Computed values

CrFe4Pd (space group F-43m) by r2SCAN -> states at the Fermi level per eV per atom of its element (Cr 3d) 0.40, states at the Fermi level per eV per atom of its element (Fe 3d) 0.52, states at the Fermi level per eV per atom of its element (Pd 4d) 0.22
Cu2AgAu2Ga2 (space group C2/m) by r2SCAN -> states at the Fermi level per eV per atom of its element (Cu 3d) 0.090, states at the Fermi level per eV per atom of its element (Ag 4d) 0.048, states at the Fermi level per eV per atom of its element (Au 5d) 0.076, states at the Fermi level per eV per atom of its element (Ga 4s) 0.13, states at the Fermi level per eV per atom of its element (Ga 4p) 0.31
NaMgAlH6 (space group P42nm, tetragonal) by r2SCAN -> energy above hull 39 meV/atom, cohesive energy 2.45 eV/atom, density 1.47 g/cm³
SrCaPd2In4 (space group Amm2, orthorhombic) by r2SCAN -> interband ε2 (3 eV) 12, interband ε2 (5 eV) 4.1